Calculated properties

* thermal ALD process Ti(CH3CH(CH3)O)4 → SiH3N(CH3)2 for Ti5Si3 on Ti5Si3(0001) with mixed Si/Ti termination, doses: 10 Pa for 2 s then 100 Pa for 10 s, with 5 s purges: a mean-field microkinetic model on optB88-vdW//rev-vdW-DF2 (worse than guessing on published processes) (remark: this model missed its lab check; the model has no sink for the precursor's carbon, so any that stays limits growth; no growth of Ti5Si3, with solid Si3N4 favoured; that may be false, as this functional puts deposition too far uphill) net Si GPC at 300 °C 0.00 atoms/nm², net Ti GPC at 300 °C 0.00 atoms/nm²
* thermal ALD of TiSi2 on Si/Ti-terminated C54-TiSi2(131) (axes a < b < c) from TiI4, then Si3H8, doses: 10 Pa for 2 s then 100 Pa for 10 s, with 5 s purges: a mean-field microkinetic model on RPBE//rev-vdW-DF2 (worse than guessing on published processes) (remark: this model missed its lab check; some by-products' volatility is assumed; no growth of TiSi2; that may be false, as this functional puts deposition too far uphill) net Si GPC at 100 °C 0.00 atoms/nm², net Ti GPC at 100 °C 0.00 atoms/nm², net Si GPC at 200 °C 0.00 atoms/nm², net Ti GPC at 200 °C 0.00 atoms/nm²
* ZrSi2 grown by thermal ALD on Si-terminated ZrSi2(021) (indexed with c < a < b) from ZrBr4 and SiH3N(CH3)2 in sequence, doses: 10 Pa for 2 s then 100 Pa for 10 s, with 5 s purges: a mean-field microkinetic model on optB88-vdW//rev-vdW-DF2 (worse than guessing on published processes) (remark: this model missed its lab check; some by-products' volatility is assumed; saturation is unsure, as dense layers rebuild the surface; no growth of ZrSi2, with solid C favoured; that may be false, as this functional puts deposition too far uphill) net Si GPC at 200 °C 0.00 atoms/nm², net Zr GPC at 200 °C 0.00 atoms/nm², net Si GPC at 300 °C 0.00 atoms/nm², net Zr GPC at 300 °C 0.00 atoms/nm², net Si GPC at 400 °C 0.16 atoms/nm², net Zr GPC at 400 °C 0.081 atoms/nm²